Calculated properties

## P2-CoNaO2 in P63/mmc, Mn_Co defect, on 1 of 8 sublattice sites
AM05 results
remark: doubtful: it includes the strain energy of another functional's geometry
energy of substitution: -1.23 eV

## TiS in P-6m2, Pb substituting for Ti, 1 in 18
GGA-PBE results
energy of substitution: 5.28 eV

## TiSi4C5 in R3m, Sb_Si defect (site 2 of 4), on 1 of 16 sublattice sites
PET-OMat-S (machine-learned potential) results
energy of substitution: 2.79 eV

## Sn2S3Se in P3m1, vanadium on the Sn site (next to 3 S and 3 Se), on 1 of 8 sublattice sites
DFT-LDA results
remark: doubtful: it includes the strain energy of another functional's geometry
energy of substitution: -0.74 eV

## rhombohedral graphite (C) in R-3m, O_C defect, on 1 of 32 sublattice sites
DFT-LDA results
remark: doubtful: it includes the strain energy of another functional's geometry
energy of substitution: 2.26 eV

## AuRb in Pm-3m, Zn_Au defect, on 1 of 16 sublattice sites
r2SCAN meta-GGA results
remark: doubtful
energy of substitution: 1.05 eV

## ZnHgS2 in Cm, Se_S defect (site 3 of 6), on 1 of 18 sublattice sites
GGA-PBEsol results
energy of substitution: 0.11 eV

## TiMoS4 in P-6m2, Bi substituting for Mo, 1 in 4
optB88-vdW results
remark: doubtful: it includes the strain energy of another functional's geometry
energy of substitution: 5.31 eV

## BiK3O3 in P213, Cd_Bi defect, on 1 of 4 sublattice sites
PBE+D3(BJ) results
energy of substitution: 2.62 eV

## Zn2Cd2SiGeS8 in C2/m, Al_Ge defect, on 1 of 4 sublattice sites
GGA-PBE results
energy of substitution: -1.75 eV

## C15 Laves phase BaPd2 in Fd-3m, Au substituting for Pd, 1 in 16
AM05 results
remark: doubtful: it includes the strain energy of another functional's geometry
energy of substitution: 0.13 eV

## MoPI in P63mc, S_I defect, on 1 of 8 sublattice sites
rev-vdW-DF2 results
energy of substitution: -1.59 eV

## Zn17Lu2 in R-3m, Cd_Zn defect (10-fold site), on 1 of 34 sublattice sites
r2SCAN meta-GGA results
remark: doubtful: it includes the strain energy of another functional's geometry
energy of substitution: 0.81 eV

## IrTi3Si4 in Pm, Zn_Si defect (site 1 of 4), on 1 of 16 sublattice sites
r2SCAN meta-GGA results
remark: doubtful: it includes the strain energy of another functional's geometry
energy of substitution: 0.58 eV

## CaCsCl3 in Cmmm, Lu_Ca defect, at a (110) biaxial strain of -1.5% (ordered structure's axes), site fraction 1/6
r2SCAN meta-GGA results
remark: doubtful: it includes the strain energy of another functional's geometry
energy of substitution: 2.74 eV

## Zn4Li4As3P in P-43m, Ag_Zn defect, on 1 of 8 sublattice sites
GGA-PBEsol results
energy of substitution: 0.76 eV

## Ge3Si3N8 in Pm, In_Ge defect (site 3 of 3), on 1 of 6 sublattice sites
GGA-PBEsol results
energy of substitution: 3.31 eV

## zinc-blende GaN in F-43m, Hg substituting for Ga, 1 in 16
DFT-LDA results
remark: doubtful: it includes the strain energy of another functional's geometry
energy of substitution: 4.61 eV

## AgP2 in P21/c, Se_P defect (5-fold site), on 1 of 16 sublattice sites
GGA-PBEsol results
energy of substitution: 0.78 eV

## AlInS3 in R32, Ge_Al defect, on 1 of 6 sublattice sites
SevenNet-0 (machine-learned potential) results
energy of substitution: 2.07 eV

## Ga3AsSb2 in P3m1, Sn_Ga defect (next to 1 As and 3 Sb), on 1 of 12 sublattice sites
GGA-PBEsol results
remark: doubtful: it includes the strain energy of another functional's geometry
energy of substitution: 0.92 eV

## TaNbO5 in Pm, N substituting for O (next to 2 Ta), 1 in 20
GGA-PBE results
remark: doubtful: it includes the strain energy of another functional's geometry
energy of substitution: 5.28 eV

## Hf2TaWC3 in R3m, Sc substituting for Ta, 1 in 4
r2SCAN meta-GGA results
remark: doubtful: it includes the strain energy of another functional's geometry
energy of substitution: -0.27 eV

## Al4ZnCu in I422, Cd_Cu defect, on 1 of 4 sublattice sites
GGA-PBEsol results
remark: doubtful: it includes the strain energy of another functional's geometry
energy of substitution: 1.41 eV

## WVS3Se in P3m1, Bi substituting for V, 1 in 4
SevenNet-0 (machine-learned potential) results
remark: doubtful: it includes the strain energy of another functional's geometry
energy of substitution: 3.56 eV

## SnHfS4 in Imma, Br_S defect (next to 2 Hf and 1 Sn), on 1 of 16 sublattice sites
GGA-PBE results
energy of substitution: -0.65 eV

## AgRbCsSbCl6 in F-43m, Zn_Sb defect, on 1 of 4 sublattice sites
vdW-DF-C09 results
remark: doubtful
energy of substitution: -0.96 eV

## VAlC2 in R3m, Pb_Al defect, on 1 of 7 sublattice sites
DFT-LDA results
remark: doubtful: it includes the strain energy of another functional's geometry
energy of substitution: 3.13 eV

## NbYSe4 in P2/m, Mo_Nb defect, on 1 of 4 sublattice sites
PET-MAD-S 1.6 (machine-learned potential) results
remark: doubtful: it includes the strain energy of another functional's geometry
energy of substitution: 2.15 eV

## InGa3Se2S2 in P3m1, Sn substituting for In, 1 in 4
DFT-LDA results
remark: doubtful: it includes the strain energy of another functional's geometry
energy of substitution: 1.45 eV

## Pt2KSe3 in R-3m, Au_Pt defect (6-fold site), on 1 of 8 sublattice sites
r2SCAN+rVV10 results
remark: doubtful: it includes the strain energy of another functional's geometry
energy of substitution: 1.70 eV

## Ag in Fm-3m, Sn substituting for Ag, 1 in 27
BLYP results
remark: doubtful
energy of substitution: 0.27 eV